DFT results

PBEsol+SOC predicts that Ti3Ru4Ni2Al3 (P-3m1) (P-3m1 order with 67% unlike pairs) has an electronic DOS in a window of about ±0.4 eV centered on the Fermi energy of 0.492 states/eV per atom.
optB88-vdW predicts that WNi2Si3 (Pmc21) (-0.75% biaxial strain in the (100) plane) has an electronic DOS in a window of about ±0.4 eV centered on the Fermi energy of 0.244 states/eV per atom.
r²SCAN gives HfPdFeGa (#119) (+1.2% shear strain between [001] and [110]) an electronic DOS in a window of about ±0.4 eV centered on the Fermi energy of 0.587 states/eV per atom, a maximum site-projected spin moment of 2.047 μ_B, a ΔE vs. the undeformed cell of 0.499 meV/atom and a shearing stress of 0.924 GPa.
rMS-RPBEl predicts that Ca4PtAg (#15) has an electronic DOS in a window of about ±0.4 eV centered on the Fermi energy of 0.610 states/eV per atom.
r²SCAN predicts that LaRuIrAsP (#44) has an electronic DOS in a window of about ±0.4 eV centered on the Fermi energy of 0.469 states/eV per atom and a relative energy E_rel (reference: C2221 ordering) of -5.507 meV/atom.
r²SCAN predicts that Fe3Sn4 (C2/m) (at 3 GPa) has an electronic DOS in a window of about ±0.4 eV centered on the Fermi energy of 0.467 states/eV per atom and a maximum site-projected spin moment of 2.610 μ_B.
r²SCAN gives TiAu4 (#62) an electronic DOS in a window of about ±0.4 eV centered on the Fermi energy of 0.425 states/eV per atom.
r²SCAN predicts that Ga2Al6N4Sb3As (#8) (+3% uniaxial strain along [010]) has an electronic DOS in a window of about ±0.4 eV centered on the Fermi energy of 0.176 states/eV per atom, a ΔE vs. the undeformed cell of 4.164 meV/atom and a stress along the uniaxial loading direction (positive for tension) of 2.722 GPa.
GGA-PBEsol gives MnFePtNi (Pmmm) (+0.75% biaxial strain in the (001) plane) an electronic DOS in a window of about ±0.4 eV centered on the Fermi energy of 0.917 states/eV per atom, a maximum site-projected spin moment of 3.125 μ_B, a ΔE vs. the undeformed cell of 1.088 meV/atom and an average in-plane stress (tensile positive) of 1.877 GPa.
r2SCAN+rVV10 gives hexagonal Laves phase Mn2Co3Ge (-1.5% biaxial strain in the (11-20) plane) an electronic DOS in a window of about ±0.4 eV centered on the Fermi energy of 0.601 states/eV per atom, a spin polarization around the Fermi energy of -46.50 % and a maximum site-projected spin moment of 3.857 μ_B.
r²SCAN gives Hf5PbSe8 (#12) an electronic DOS in a window of about ±0.4 eV centered on the Fermi energy of 0.427 states/eV per atom.
r²SCAN predicts that Sc3Ti3P2As3Sb (Cm) (on the lattice of Y3Sc3P2As3Sb) has an electronic DOS in a window of about ±0.4 eV centered on the Fermi energy of 0.549 states/eV per atom.
GGA-PBEsol gives W2Sn3SSe9 (P3m1) an electronic DOS in a window of about ±0.4 eV centered on the Fermi energy of 0.286 states/eV per atom.
GGA-PBEsol predicts that AuGe4 (P3121) has an electronic DOS in a window of about ±0.4 eV centered on the Fermi energy of 0.439 states/eV per atom.
r²SCAN gives Sc9Al3SO2 (#164) (on the lattice of Y9Al3SO2) an electronic DOS in a window of about ±0.4 eV centered on the Fermi energy of 0.973 states/eV per atom.
r²SCAN gives ordered Ta0.25Nb0.75Ni2 (#156) (+1% biaxial strain in the (10-10) plane, other dimensions held) an electronic DOS in a window of about ±0.4 eV centered on the Fermi energy of 1.304 states/eV per atom, a ΔE vs. the undeformed cell of 3.765 meV/atom and an average in-plane stress (tensile positive) of 4.984 GPa.